We ran the study of doping limits (r2SCAN, against HSE06's band edges) on orthorhombic Cu2CdGeS4 and found that its E_CBM − E_pin for n-type doping is 0.61 eV, its p-type pinning level E_pin − E_VBM is 0.17 eV and its higher of the two doping limits, each measured into the gap from its band edge is 0.61 eV. When MgCuAs (Pnma) is calculated with the study of doping limits (r2SCAN, against HSE06's band edges), the E_CBM − E_pin for n-type doping is 0.522 eV and the p-type pinning level E_pin − E_VBM is -0.98 eV. We ran the study of doping limits (r2SCAN, against HSE06's band edges) on zinc-blende GaP (F-43m) and found that its E_CBM − E_pin for n-type doping is -0.14 eV. When BaGa2As2 (P2_1/c) is calculated with the study of doping limits (r2SCAN+rVV10, against HSE06's band edges), the E_CBM − E_pin for n-type doping is 0.26 eV, the p-type pinning level E_pin − E_VBM is -0.47 eV and the lower of the n-type and p-type doping limits is -0.47 eV. When MgBeSn2P4 (I-4) is calculated with the study of doping limits (r2SCAN, against HSE06's band edges), the E_CBM − E_pin for n-type doping is 0.222 eV and the p-type pinning level E_pin − E_VBM is 0.59 eV. When Lu2ZrO5 (Cmcm) is calculated with the study of doping limits (r2SCAN, against HSE06's band edges), the E_CBM − E_pin for n-type doping is 0.83 eV, the p-type pinning level E_pin − E_VBM is 2.10 eV and the lower of the n-type and p-type doping limits is 0.83 eV. We ran the study of doping limits (r2SCAN, against HSE06's band edges) on ordered AgIn0.5Ga0.5Te2 (I-4) and found that its E_CBM − E_pin for n-type doping is 0.135 eV and its p-type pinning level E_pin − E_VBM is -0.15 eV. We ran the study of doping limits (r2SCAN, against HSE06's band edges) on Ag2CdGeTe4 (I-4) and found that its E_CBM − E_pin for n-type doping is 0.21 eV, its p-type pinning level E_pin − E_VBM is 0.03 eV and its higher of the two doping limits, each measured into the gap from its band edge is 0.21 eV.